Calculated properties

MoC on 2.9 nm HfO2 and 0.4 nm SiO2, cap plane with 1 Al, contact plane with 2 Pt by drift-diffusion with the PBEsol/HSE06 barrier → gate voltage at threshold 0.379 V, channel charge per unit area 5.02 10¹²/cm²